Simulation summary

- (Nb, Li)-codoped rock-salt MgO (1 Nb and 3 Li replacing Mg, 16 formula units), lowest arrangement found, stress-free, space group Fmm2, pseudocubic axes a ≤ b ≤ c: PBEsol on r2SCAN+rVV10 geometries (remark: not checked against measurements) a-axis Born effective charge averaged over the Nb atoms 5.71 e, average Born dynamical charge of Nb along b 5.56 e, mean Nb Born charge Z* parallel to the c axis 5.56 e, a-axis Born effective charge averaged over the O atoms -2.06 e, average Born dynamical charge of O along b -2.04 e, mean O Born charge Z* parallel to the c axis -2.04 e